First-principles data

Q: What does r²SCAN give for Co3NiN (Pm-3m)?
A: The site magnetic moment (max.) is 1.61 μB, the saturation magnetic polarisation Js is 1.31 T, the Fermi-level spin polarization magnitude is 81 % and the min(E_non-FM) − EFM is 84 meV per magnetic atom.

Task: estimate the r²SCAN+U result for K2CrVCl6 (I4/m).
Answer: site magnetic moment (max.) 3.45 μB, saturation magnetic polarisation Js 0.00 T and min(E_non-FM) − EFM -3 meV per magnetic atom

Task: estimate the r²SCAN+U+rVV10 result for CrO(PO4) (P4/n).
Answer: site magnetic moment (max.) 0.83 μB, saturation magnetic polarisation Js 0.15 T and min(E_non-FM) − EFM 1 meV per magnetic atom

Q: What does r²SCAN give for HgZn2FeS4 (P-4m2)?
A: The site magnetic moment (max.) is 3.24 μB, the saturation magnetic polarisation Js is 0.00 T and the min(E_non-FM) − EFM is -120 meV per magnetic atom.

Task: estimate the r²SCAN+U result for CrOsO4 (P21/c).
Answer: site magnetic moment (max.) 2.35 μB, saturation magnetic polarisation Js 0.00 T and Fermi-level spin polarization magnitude 0.0 %

Task: estimate the r²SCAN+U result for MnCrF7 (Imma) (remark: the magnetic order is undecided).
Answer: site magnetic moment (max.) 2.40 μB, saturation magnetic polarisation Js 0.30 T and min(E_non-FM) − EFM -3.4 meV per magnetic atom

Q: What does r²SCAN give for Na3Co2S4 (Cm)?
A: The site magnetic moment (max.) is 2.10 μB, the saturation magnetic polarisation Js is 0.00 T, the Fermi-level spin polarization magnitude is 0.0 % and the min(E_non-FM) − EFM is -58 meV per magnetic atom.

Task: estimate the r²SCAN+U result for Sr3FeO5 (P-1).
Answer: site magnetic moment (max.) 3.04 μB, saturation magnetic polarisation Js 0.00 T and min(E_non-FM) − EFM -5.3 meV per magnetic atom

Q: What does r²SCAN+U+rVV10 give for MoSbCl8 (P2)?
A: The site magnetic moment (max.) is 1.88 μB, the saturation magnetic polarisation Js is 0.00 T and the min(E_non-FM) − EFM is -19 meV per magnetic atom.

Q: What does PBE give for MnFe2As (Fm-3m)?
A: The site magnetic moment (max.) is 2.61 μB, the saturation magnetic polarisation Js is 1.01 T, the Fermi-level spin polarization magnitude is 94 % and the min(E_non-FM) − EFM is 21 meV per magnetic atom.

Task: estimate the r²SCAN+U+rVV10 result for W2HBr5 (Amm2).
Answer: site magnetic moment (max.) 1.09 μB, saturation magnetic polarisation Js 0.00 T and min(E_non-FM) − EFM -441 meV per magnetic atom

Task: estimate the PBE result for MnNiP (P4/nmm).
Answer: site magnetic moment (max.) 2.49 μB, saturation magnetic polarisation Js 0.00 T, Fermi-level spin polarization magnitude 0.0 % and min(E_non-FM) − EFM -14 meV per magnetic atom